Compound, Symmetry, System, Theory, Remark, ΔEf [eV]
hexagonal Pt2BiSb, "P-6m2, hexagonal", "V_{Bi}^0 defect, 32-atom cell, from the pure elements", r²SCAN+SOC, doubtful: it includes the strain energy of another functional's geometry, 1.72
BaGa3Si, I4mm, "neutral Si-on-Ga antisite (4-fold site), 45-atom cell, from the pure elements", SevenNet-l3i5 (machine-learned potential), -, 0.44
tetragonal In2Al3Sb5, "I-4m2, tetragonal", "Al_{Sb}^0 defect (site 1 of 3), 30-atom cell, from the pure elements", HSE, doubtful: it includes the strain energy of another functional's geometry, 3.06
tetragonal MgLa2Ge2, "P4/mbm, tetragonal", "V_{Mg}^0 defect, 30-atom cell, from the pure elements", r²SCAN, -, 1.57
orthorhombic Ge3Si, "Pmc2_1, orthorhombic", "V_{Si}^0 defect, 32-atom cell, Ge-rich", MS1, doubtful: it includes the strain energy of another functional's geometry, 3.07
tetragonal strontium gallate, "I-42d, tetragonal", "V_{Sr}^0 defect, 28-atom cell, from the pure elements", LDA, doubtful: it includes the strain energy of another functional's geometry, 9.66
La2Ir4CoAs3, P-4m2, "neutral Ar interstitial, 30-atom cell, from the pure elements", r²SCAN, doubtful, 7.88
tetragonal SrAc2S2H4, "I4/mmm, tetragonal", "Sr_{Ac}^0 defect, 45-atom cell, from the pure elements", SevenNet-0 (machine-learned potential), -, 1.05